Simulation summary

DFT-HSE06 predicts that Ta_Hf defect near the interface between amorphous HfO2 and the amorphous SiO2 beneath it (site in the amorphous HfO2 film, 0.1 Å off interface 2, CN = 7 (O)) (remark: one site in one model; a metastable level; the glass itself may hold the carrier; includes a wider rearrangement of the stack; not converged with the cell's size; this method missed its lab check; includes rebonding) has a vertical level above valence band of amorphous HfO2 (charge -1 to -2) of 5.97 eV, a relaxation energy after the vertical transition (charge -1 to -2) of 1.09 eV, a vertical level above valence band of amorphous HfO2 (charge -2 to -1) of 2.35 eV, a relaxation energy after the vertical transition (charge -2 to -1) of 2.53 eV and a mass-weighted displacement ΔQ between the charge states (-1/-2) of 33.3 amu^½ Å.
DFT-HSE06 predicts that V_O defect in the interface region of a-HfO2 on a-Al2O3 (site in the amorphous HfO2 film, 1.9 Å off interface 1, CN = 3 (Hf)) (remark: one site in one model; a metastable level; this method missed its lab check) has a vertical level above valence band of amorphous HfO2 (charge +1 to 0) of 5.03 eV, a relaxation energy after the vertical transition (charge +1 to 0) of 1.09 eV, a vertical level above valence band of amorphous HfO2 (charge 0 to +1) of 2.76 eV, a relaxation energy after the vertical transition (charge 0 to +1) of 1.18 eV and a mass-weighted displacement ΔQ between the charge states (+1/0) of 5.0 amu^½ Å.